First-principles data

LDA run on Zn₄Si (I4/m, No. 87) finished: formation energy = 0.2 eV per atom
LDA run on ZrMgK₂S₄ (P2/m, No. 10) finished: formation energy = -1.6 eV per atom
HSE06 run on CrTa₇ (Cmmm, No. 65) finished: formation energy = 0.1 eV per atom
PET-MAD-S 1.6+D3(BJ) (machine-learned potential) run on Hg₃Cd₂BeTe₆ (P3m1, No. 156) finished: formation energy = -0.3 eV per atom